DFT results

According to r2SCAN-D4/SMD//B3LYP-D4 with 12 explicit outer waters, the aqueous equilibrium [MoO(OH)4]⁻ + H2O ⇌ [MoO(OH)5]²⁻ + H⁺ (remark: the same calculation in ωB97M-V/SMD missed its lab check; the method's mean absolute error on like measurements is 2.6 log units) has an acid ionization constant (pK_a) at 25 °C of 12.8.
According to ωB97M-V/SMD//B3LYP-D4 with 12 explicit outer waters, the acid dissociation [TaF(OH)4(H2O)] ⇌ [TaF(OH)5]⁻ + H⁺ in water (remark: this method missed its lab check; the method's mean absolute error on like measurements is 1.6 log units) has an acid ionization constant (pK_a) at 25 °C of 6.6 and a Δ_rG° at 25 °C of 37.8 kJ/mol.
According to PBE0-D3(BJ)/SMD//B3LYP-D4 with no outer waters and a literature proton hydration energy, the reaction [Cu(HSO4)(H2O)5]⁺(aq) ⇌ [Cu(SO4)(H2O)5](aq) + H⁺(aq) (ligand, in any protonation state: sulfate) (remark: the same calculation in ωB97M-V/SMD missed its lab check; the method's mean absolute error on like measurements is 4.1 log units) has an acid ionization constant (pK_a) at 25 °C of -1.0.
According to ωB97M-V/SMD//B3LYP-D4 with 12 explicit outer waters, the ionization of [Cr(OH)(H2O)5]²⁺ in water to H⁺ and the conjugate base [Cr(OH)2(H2O)4]⁺ (remark: this method missed its lab check; the method's mean absolute error on like measurements is 1.6 log units) has an acid ionization constant (pK_a) at 25 °C of 4.7 and a Δ_rG° at 25 °C of 27.0 kJ/mol.
At the ωB97M-V/SMD//B3LYP-D4 with no outer waters and a literature proton hydration energy level, the reaction [Se(OH)3]⁺(aq) ⇌ [SeO(OH)2](aq) + H⁺(aq) (remark: this method missed its lab check; the method's mean absolute error on like measurements is 4.1 log units) shows an acid ionization constant (pK_a) at 25 °C of -8.7 and a Δ_rG° at 25 °C of -49.8 kJ/mol.
At the r2SCAN-D4/SMD//B3LYP-D4 with no outer waters and a literature proton hydration energy level, the aqueous equilibrium C10H14N2O8²⁻ ⇌ C10H13N2O8³⁻ + H⁺ (ligand, in any protonation state: ethylenediaminetetraacetate) (remark: the same calculation in ωB97M-V/SMD missed its lab check; the method's mean absolute error on like measurements is 3.4 log units) shows an acid ionization constant (pK_a) at 25 °C of 13.7.
According to ωB97M-V/SMD//B3LYP-D4 with no outer waters and a literature proton hydration energy, the acid dissociation equilibrium C5H8O2 ⇌ H⁺ + C5H7O2⁻ in aqueous solution (ligand, in any protonation state: acetylacetonate) (remark: this method missed its lab check; the method's mean absolute error on like measurements is 3.0 log units) has an acid ionization constant (pK_a) at 25 °C of 12.7 and a Δ_rG° at 25 °C of 72.5 kJ/mol.
According to ωB97M-V/SMD//B3LYP-D4 with 12 explicit outer waters, the ionization of [Sc(OH)(H2O)5]²⁺ in water to H⁺ and the conjugate base [Sc(OH)2(H2O)4]⁺ (remark: this method missed its lab check; the method's mean absolute error on like measurements is 1.6 log units) has an acid ionization constant (pK_a) at 25 °C of 6.1 and a Δ_rG° at 25 °C of 34.9 kJ/mol.
According to r2SCAN-D4/SMD//B3LYP-D4 with 12 explicit outer waters, the aqueous equilibrium [Rh(OH)3(H2O)3] ⇌ [Rh(OH)4(H2O)2]⁻ + H⁺ (remark: the same calculation in ωB97M-V/SMD missed its lab check; the method's mean absolute error on like measurements is 2.6 log units) has an acid ionization constant (pK_a) at 25 °C of 7.0.
According to r2SCAN-D4/SMD//B3LYP-D4 with 12 explicit outer waters, the aqueous equilibrium [Ga(C4H4O6)(H2O)4]⁺ ⇌ [Ga(C4H3O6)(H2O)3] + H2O + H⁺ (ligand, in any protonation state: L-tartrate) (remark: the same calculation in ωB97M-V/SMD missed its lab check; the method's mean absolute error on like measurements is 2.6 log units) has an acid ionization constant (pK_a) at 25 °C of 0.9.
At the ωB97M-V/SMD//B3LYP-D4 with 12 explicit outer waters level, the acid dissociation equilibrium C4H7NO4 ⇌ H⁺ + C4H6NO4⁻ in aqueous solution (ligand, in any protonation state: iminodiacetate) (remark: the method's mean absolute error on like measurements is 1.1 log units) shows an acid ionization constant (pK_a) at 25 °C of 4.3 and a Δ_rG° at 25 °C of 24.5 kJ/mol.
At the DLPNO-CCSD(T)/CBS//B3LYP-D4 plus ωB97M-V/SMD solvation with no outer waters and a literature proton hydration energy level, the aqueous equilibrium [Pd(H2O)4]²⁺ ⇌ [Pd(OH)(H2O)3]⁺ + H⁺ (remark: the same calculation in ωB97M-V/SMD missed its lab check; the method's mean absolute error on like measurements is 4.4 log units) shows an acid ionization constant (pK_a) at 25 °C of -2.2.